DFT results

Crystal & System & Method & Remark & Initial-state In 1s core-level binding energy shift relative to the In average in the defect-free film [eV] & Initial-state chemical shift of the In 1s XPS binding energy from the same atom's defect-free value [eV] \\
\hline
reduced-density amorphous InGaZnO4 (ρ = 5.53 g cm⁻³) & In atom (bonded to 5 O; 2.84 Å from the defect) at interstitial H (charge -1; as a hydroxyl; nearest metals Ga at 2.4 Å, In at 2.6 Å, In at 2.8 Å, Ga at 2.8 Å and In at 2.8 Å) & DFT-r2SCAN & not checked against measurements; a learned potential made the glass; the structure isn't a minimum in HSE06; metals trap two of the electrons, and in HSE06 such forms are almost never as stable as charge +1; includes a lasting rearrangement of the glass; without the cell's charged background, about 0.2 eV higher per unit of positive charge; with the core hole its sign may differ & 0.11 & 0.19 \\